First-principles data

AlLaSi2 [P-3m1] by DFT (r2SCAN) -> shear modulus 41 GPa, Young's modulus 106 GPa
B2O5Th [P2_1/c] by DFT (r2SCAN) -> shear modulus 93 GPa, Young's modulus 241 GPa
CrMoO4 [I4_1md] by r2SCAN+U -> shear modulus 113 GPa, Young's modulus 291 GPa
1T-PdSe2 by r2SCAN+rVV10 -> shear modulus 29 GPa, Young's modulus 75 GPa
O3PbSi [C2/c] by r2SCAN+rVV10 -> shear modulus 34 GPa, Young's modulus 89 GPa; vs measured: O3PbSi (amorphous): Young's modulus 44.08 GPa
HfSb [Cmcm] by DFT (r2SCAN) -> shear modulus 64 GPa, Young's modulus 159 GPa
CsF18K5Mg6 [C2/m] by r2SCAN+rVV10 -> shear modulus 51 GPa, Young's modulus 126 GPa
NbS [P-6m2] by DFT (r2SCAN) -> shear modulus 106 GPa, Young's modulus 269 GPa
Co2NiSi [I-4m2] by DFT (r2SCAN) -> shear modulus 88 GPa, Young's modulus 231 GPa
AlGeO6Ta [P4_2nm] by r2SCAN+rVV10 -> shear modulus 141 GPa, Young's modulus 355 GPa
CoMn3MoN5 [Pnma] by DFT (r2SCAN) -> shear modulus 118 GPa, Young's modulus 302 GPa
In2Mg3O12Si3 [P2_1/c] by DFT (r2SCAN) -> shear modulus 66 GPa, Young's modulus 166 GPa